PET-OMat-S (machine-learned potential) run on RbKCu2C4 (P-4m2), 1 + 1 superlattice finished: E_f = 0.2 eV per atom
PBEsol run on CrN (Pnma) finished: E_f = -0.7 eV per atom [experiment: CrN (Fm-3m): formation enthalpy = -0.627 eV/atom (298 K)]
PBEsol run on Fe2CuCo2NiCdGa (Pmm2), 1 + 1 superlattice finished: E_f = 0.0 eV per atom
SevenNet-0+D3(BJ) (machine-learned potential) run on NbSeSH (R3m), 1 + 1 superlattice finished: E_f = -0.8 eV per atom
RPA@PBEsol run on AlB2-type CrB2 (remark: doubtful: it includes the strain energy of another functional's geometry) finished: E_f = -0.3 eV per atom [experiment: formation enthalpy = -129.8 kJ/mol, or -0.4484 eV/atom (hexagonal)]
WC run on Hg3ZnSe2Te2 (P3m1) finished: E_f = -0.2 eV per atom
r2SCAN+D3(BJ)-ATM run on Ba2Sr2Hg3Ga (Pmm2), 1 + 1 superlattice finished: E_f = -0.5 eV per atom
SevenNet-l3i5 (machine-learned potential) run on Nb5Mn (Cmmm) finished: E_f = 0.1 eV per atom
r2SCAN run on NbWIr6 (P-6m2), 1 + 1 superlattice finished: E_f = -0.5 eV per atom
MACE-MPA-0 (machine-learned potential) run on Ca2Co2SnSi (P4mm), 1 + 1 superlattice finished: E_f = -0.4 eV per atom
PET-OMat-S (machine-learned potential) run on LuScSe4 (P4/nmm), 4 + 4 superlattice finished: E_f = -1.4 eV per atom
PBEsol run on Ti6TlInN2 (P4/mmm), 1 + 1 superlattice finished: E_f = -1.0 eV per atom
PBEsol run on Zr2WSiGe (P2/m), 4 + 4 superlattice finished: E_f = -0.7 eV per atom
SOGGA run on Nb2SeS (Pmm2), 1 + 1 superlattice finished: E_f = -0.9 eV per atom
HSE06 run on Ca2MgBeSb2H2 (P3m1), 2 + 2 superlattice finished: E_f = -0.6 eV per atom
r2SCAN run on WMoRuRh (P4mm), 1 + 1 superlattice finished: E_f = -0.1 eV per atom
PET-OMat-S (machine-learned potential) run on VCoSiGe (Pmm2), 1 + 1 superlattice finished: E_f = -0.3 eV per atom
PET-MAD-S 1.6 (machine-learned potential) run on NbW2Al (P4/mmm) finished: E_f = 0.1 eV per atom
BEEF-vdW run on Ti2MoCu (P4/mmm) finished: E_f = -0.1 eV per atom
HSE06 run on HfNi4Hg (F-43m) finished: E_f = -0.3 eV per atom
PBEsol run on AgGaSeS (Pmm2), 3 + 3 superlattice finished: E_f = -0.4 eV per atom
BEEF-vdW run on NaCuMnTeSe (P3m1), 3 + 3 superlattice finished: E_f = -0.5 eV per atom
PBEsol run on Li2ReS3 (R-3c) finished: E_f = -0.8 eV per atom
PBEsol run on HfZrSi2Se8 (I-4) finished: E_f = -0.7 eV per atom